DFT results

When neutral V_Au in La2AuAl7 (space group P4mm, No. 99) (supercell of 40 atoms) is calculated with DFT-r2SCAN, the N(E) within ~0.4 eV of EF is 0.346 states/eV per atom.
When As substituting for Se (site 7 of 10) in ZrSnPt3Se10 (space group P3m1) (1 in 30) is calculated with vdW-DF2, the N(E) within ~0.4 eV of EF is 0.257 states/eV per atom.
We ran DFT-PBEsol on Rh_Co in CaCoSi (space group P4/nmm, No. 129) (substitution level 1/8) and found that its N(E) within ~0.4 eV of EF is 0.629 states/eV per atom.
When Cd_Zn (8-fold site) in Ca2Ag4Zn3Al (space group C222, No. 21) (substitution level 1/9) is calculated with DFT-PBEsol (remark: doubtful), the N(E) within ~0.4 eV of EF is 0.417 states/eV per atom.
We ran HSE03 on neutral V_Zr in ZrTa2 (space group Fd-3m, No. 227) (supercell of 24 atoms) and found that its N(E) within ~0.4 eV of EF is 1.144 states/eV per atom.
We ran DFT-r2SCAN on La6SbBi3As2 (space group C2) and found that its N(E) within ~0.4 eV of EF is 0.146 states/eV per atom.
We ran DFT-PBEsol on Ti5VAlC3 (space group R3m, No. 160) (remark: doubtful: the cell's symmetry or starting geometry may have kept it from a lower structure) and found that its N(E) within ~0.4 eV of EF is 0.619 states/eV per atom, its spin polarisation in the vicinity of the Fermi level is 5.41 % and its largest atomic spin magnetic moment is 0.379 Bohr magnetons.
We ran optPBE-vdW on Co3Ru3Ge2Si (space group P-62m, No. 189) and found that its N(E) within ~0.4 eV of EF is 1.168 states/eV per atom, its spin polarisation in the vicinity of the Fermi level is -45.78 % and its largest atomic spin magnetic moment is 1.430 Bohr magnetons.
When UMoB4 (space group Cmmm, No. 65) is calculated with DFT-r2SCAN, the N(E) within ~0.4 eV of EF is 0.519 states/eV per atom, the spin polarisation in the vicinity of the Fermi level is 23.20 % and the largest atomic spin magnetic moment is 1.519 Bohr magnetons.
When Cu3SbS4 (space group Pmn21, No. 31) is calculated with HSEsol, the N(E) within ~0.4 eV of EF is 0.006 states/eV per atom.
When Pt5PdZn2 (space group Pbam, No. 55) is calculated with DFT-PBEsol, the N(E) within ~0.4 eV of EF is 0.788 states/eV per atom.
When F_O (next to 1 Ir) in Ba2IrO4 (space group I4/mmm, No. 139) (substitution level 1/20) is calculated with DFT-PBEsol, the N(E) within ~0.4 eV of EF is 0.407 states/eV per atom.
When Ni2AlSi3 (space group C2221) is calculated with DFT-HSE06, the N(E) within ~0.4 eV of EF is 0.153 states/eV per atom.
When O_N (next to 5 Ti and 1 Zr) in ZrTi3N4 (space group Cmmm, No. 65) (25% O-doped) is calculated with DFT-PBEsol, the N(E) within ~0.4 eV of EF is 0.381 states/eV per atom.
When neutral V_In in InMnTiS3 (space group Cmcm, No. 63) (supercell of 36 atoms) is calculated with DFT-PBEsol (remark: not the ground state), the N(E) within ~0.4 eV of EF is 0.545 states/eV per atom, the spin polarisation in the vicinity of the Fermi level is -26.94 %, the net spin magnetization integrated over the cell is 17.77 Bohr magnetons and the largest atomic spin magnetic moment is 3.100 Bohr magnetons.
When FeCo3Rh4As8 (space group Cm, No. 8) is calculated with DFT (LDA), the N(E) within ~0.4 eV of EF is 0.539 states/eV per atom.